First-principles data

Crystal, Symmetry, System, Method, Remark, Result
α-Al2O3, R-3c, interstitial Fe, HSE06, -, (+/0) level relative to the valence band maximum 6.77 eV; donor ionization energy (+/0) 1.32 eV; (0/2-) level relative to the valence band maximum 7.59 eV; (0/2-) level's depth below the conduction band minimum 0.50 eV
Ir3Si5, P2_1/c, "Si-site Ga (GaSi), 4e Wyckoff site, (x, y, z) = (0.45, 0.22, 0.31)", r2SCAN with HSE06 band edges, -, acceptor ionization energy (0/-) 0.01 eV; (0/-) level's depth below the conduction band minimum 1.49 eV
MgCd2ZnSe4, I-4, Mg-site vacancy (VMg), r2SCAN+rVV10 with HSE06 band edges, further charges may be stable, (-/2-) level relative to the valence band maximum 1.23 eV; (-/2-) level's depth below the conduction band minimum 0.99 eV
wurtzite-stannite Cu2HgGeS4, -, Cu-on-Hg antisite (CuHg), DD-RSH-CAM, -, acceptor ionization energy (0/-) 0.79 eV; (0/-) level's depth below the conduction band minimum 0.81 eV
m-ZrO2, -, Cl-vacancy pair (ClO–VO), PBE0, Cl_O–v_O(+5) may not be converged, (5+/3+) level relative to the valence band maximum 0.60 eV
MgBeSi2P4, I-4, Be-site Al (AlBe), DD-RSH-CAM, -, (+/0) level relative to the valence band maximum 2.04 eV; donor ionization energy (+/0) 0.05 eV
rutile TiO2, P4_2/mnm, Mg-H pair (Mg_Ti–H_i), r²SCAN, sensitive to the host's soft mode; the host may rearrange around Mg_Ti–H_i(+1), (+/-) level relative to the valence band maximum -0.31 eV
MgSc2Se4 spinel, -, Se-site N (NSe), r2SCAN with HSE06 band edges, -, acceptor ionization energy (0/-) 0.06 eV; (0/-) level's depth below the conduction band minimum 1.98 eV
ordered Mg0.125Cd0.875Te, F-43m, "Cd-site Li (LiCd), 24g site at (0.0, 0.25, 0.25)", r2SCAN+rVV10 with HSE06 band edges, -, acceptor ionization energy (0/-) 0.09 eV; (0/-) level's depth below the conduction band minimum 1.67 eV
SiSe2, P2_1/c, "Se-site Br (BrSe), 4e Wyckoff site, (x, y, z) = (0.28, 0.03, 0.62)", DD-RSH-CAM, -, (+/-) level relative to the valence band maximum 2.47 eV; (+/-) level's depth below the conduction band minimum 1.29 eV
ordered Hf0.5Zr0.5O2, Pc, "F-W pair (FO–WHf), ordered alloy", PBE0, some electrons of F_O–W_Hf(-2) may be the host's own; some electrons of F_O–W_Hf(-5) may be the host's own; F_O–W_Hf(-5) may not be converged, (2-/5-) level relative to the valence band maximum 5.60 eV
BaW2TeO9, P2_1, "O-site N (NO), Wyckoff position 2a (0.21, 0.68, 0.06)", r2SCAN with HSE06 band edges, -, acceptor ionization energy (0/-) 1.77 eV; (0/-) level's depth below the conduction band minimum 2.84 eV
Cu2Al2Te3Se, C2, Cu-site vacancy (VCu), DD-RSH-CAM, -, acceptor ionization energy (0/-) 0.06 eV; (0/-) level's depth below the conduction band minimum 2.42 eV
Sr3Al2As4, C2/c, Al interstitial (Al_i), DD-RSH-CAM, -, (3+/2+) level relative to the valence band maximum 0.94 eV; (3+/2+) level's depth below the conduction band minimum 0.97 eV; (2+/+) level relative to the valence band maximum 0.98 eV; (2+/+) level's depth below the conduction band minimum 0.93 eV; (+/0) level relative to the valence band maximum 1.41 eV; donor ionization energy (+/0) 0.50 eV
ordered Hg0.5Cd0.5Te, P-4m2, Cd interstitial (Cd_i), HSE06, further charges may be stable, (2+/+) level relative to the valence band maximum 0.71 eV; (2+/+) level's depth below the conduction band minimum 0.01 eV; (+/0) level relative to the valence band maximum 0.72 eV; donor ionization energy (+/0) 0.00 eV
sillimanite (Al2SiO5), -, Si interstitial (Si_i), r2SCAN with HSE06 band edges, -, (3-/4-) level relative to the valence band maximum 6.97 eV; (3-/4-) level's depth below the conduction band minimum 0.10 eV